Computed values

According to r2SCAN, tri-α-PbO2-type zinc tantalate has a ρ_calc of 8.49 g/cm³, a decomposition energy ΔE_d (compound minus competing phases) of -17 meV per atom and a cohesive energy E_c of 6.62 eV per atom.
At the r2SCAN level, cubic La4C [Pm-3m, #221] shows a ρ_calc of 6.06 g/cm³, a cohesive energy E_c of 4.63 eV per atom and a DOS at the Fermi level of 1.084 per eV per atom.
At the HSE06 level, orthorhombic SmInS3 [Pnma, #62] shows a ρ_calc of 5.73 g/cm³ and a decomposition energy ΔE_d (compound minus competing phases) of 80 meV per atom. Measurements on SmInS3 (orthorhombic, Pbam) find a density of 5.04 g/cm³ (X-ray density).
According to r2SCAN+rVV10, rhombohedral BiGaO3 [R3c, #161] has a ρ_calc of 9.05 g/cm³, a decomposition energy ΔE_d (compound minus competing phases) of 27 meV per atom and a cohesive energy E_c of 4.52 eV per atom.
At the r2SCAN+U level, orthorhombic Ho8Cr7SbO32 [I222, #23] shows a ρ_calc of 6.10 g/cm³ and a decomposition energy ΔE_d (compound minus competing phases) of 26 meV per atom.
At the r2SCAN level, monoclinic HfSi29N40 [Pm, #6] shows a ρ_calc of 3.49 g/cm³, a decomposition energy ΔE_d (compound minus competing phases) of 24 meV per atom and a cohesive energy E_c of 6.04 eV per atom.
At the r2SCAN+rVV10 level, tetragonal ordered HgTe0.25Se0.25S0.5 [I-42m, #121] shows a ρ_calc of 7.79 g/cm³, a decomposition energy ΔE_d (compound minus competing phases) of 46 meV per atom, a cohesive energy E_c of 1.95 eV per atom and a DOS at the Fermi level of 0.01 per eV per atom.
According to r2SCAN, monoclinic AgAu(CN)4 (silver tetracyanoaurate) [P2/c, #13] has a ρ_calc of 3.46 g/cm³, a decomposition energy ΔE_d (compound minus competing phases) of 586 meV per atom and a cohesive energy E_c of 5.03 eV per atom.
According to r2SCAN, tetragonal MnAu4 [I4/m, #87] has a ρ_calc of 16.42 g/cm³, a decomposition energy ΔE_d (compound minus competing phases) of -14 meV per atom, a cohesive energy E_c of 3.56 eV per atom and a DOS at the Fermi level of 0.29 per eV per atom. As measured, MnAu4 (I4/m) has a density of 16.7 g/cm³ (ordered tetragonal).
At the r2SCAN level, Bi2FeO6 [P321] shows a ρ_calc of 8.11 g/cm³ and a cohesive energy E_c of 4.12 eV per atom.
According to PBEsol, orthorhombic ErCoGa [Pnma, #62] has a ρ_calc of 9.86 g/cm³ and a DOS at the Fermi level of 0.65 per eV per atom.
According to r2SCAN, TaMn2 [Cm] (no spin) has a ρ_calc of 12.45 g/cm³, a cohesive energy E_c of 4.66 eV per atom and a DOS at the Fermi level of 1.385 per eV per atom.
According to r2SCAN+rVV10, rhombohedral Ho6OsO12 [R-3, #148] has a ρ_calc of 9.13 g/cm³ and a decomposition energy ΔE_d (compound minus competing phases) of -27 meV per atom.
At the r2SCAN level, triclinic CuTi16Sn3O40 [P1, #1] shows a ρ_calc of 4.73 g/cm³, a decomposition energy ΔE_d (compound minus competing phases) of 52 meV per atom, a cohesive energy E_c of 6.29 eV per atom and a DOS at the Fermi level of 0.11 per eV per atom.
According to r2SCAN, ThAs [Fm-3m] has a ρ_calc of 9.38 g/cm³, a decomposition energy ΔE_d (compound minus competing phases) of -233 meV per atom, a cohesive energy E_c of 6.01 eV per atom and a DOS at the Fermi level of 0.65 per eV per atom.
According to r2SCAN, rhombohedral RbBiO3 [R-3, #148] has a ρ_calc of 6.19 g/cm³ and a cohesive energy E_c of 3.57 eV per atom.
According to r2SCAN+U, CaV3O6 [P21/c] has a ρ_calc of 4.45 g/cm³ and a decomposition energy ΔE_d (compound minus competing phases) of 2 meV per atom.
According to r2SCAN, Hf2ZnAl3 [R-3m] has a ρ_calc of 8.33 g/cm³, a decomposition energy ΔE_d (compound minus competing phases) of -27 meV per atom, a cohesive energy E_c of 4.69 eV per atom and a DOS at the Fermi level of 0.33 per eV per atom.
According to r2SCAN, trigonal LiNb2Te4 [P3m1, #156] has a ρ_calc of 6.17 g/cm³, a decomposition energy ΔE_d (compound minus competing phases) of 63 meV per atom, a cohesive energy E_c of 3.99 eV per atom and a DOS at the Fermi level of 0.56 per eV per atom.
According to r2SCAN, tetragonal MnCdBi [P4/nmm, #129] has a ρ_calc of 8.77 g/cm³, a cohesive energy E_c of 2.18 eV per atom and a DOS at the Fermi level of 0.45 per eV per atom.
At the r2SCAN level, monoclinic Sc3Ti2N4 [C2/m, #12] shows a ρ_calc of 4.45 g/cm³, a decomposition energy ΔE_d (compound minus competing phases) of 40 meV per atom, a cohesive energy E_c of 6.40 eV per atom and a DOS at the Fermi level of 0.33 per eV per atom.
At the r2SCAN level, Hf2Co3Ni4 [Fmmm] shows a ρ_calc of 11.26 g/cm³, a cohesive energy E_c of 5.40 eV per atom and a DOS at the Fermi level of 0.698 per eV per atom.
According to r2SCAN, hexagonal U2Co3Al [P6_3/mmc, #194] has a ρ_calc of 12.91 g/cm³, a decomposition energy ΔE_d (compound minus competing phases) of 51 meV per atom, a cohesive energy E_c of 5.00 eV per atom and a DOS at the Fermi level of 1.01 per eV per atom. In experiments on it, the density is 12.97 g/cm³ (MgZn2 type, X-ray density).
At the r2SCAN+rVV10 level, tetragonal ordered Mg0.25Cd0.5Zn0.25Te [I-4, #82] shows a ρ_calc of 5.26 g/cm³, a decomposition energy ΔE_d (compound minus competing phases) of 8 meV per atom and a cohesive energy E_c of 2.66 eV per atom.
According to r2SCAN, Y3SbO7 [Cmcm] has a ρ_calc of 5.72 g/cm³, a decomposition energy ΔE_d (compound minus competing phases) of -53 meV per atom and a cohesive energy E_c of 6.41 eV per atom.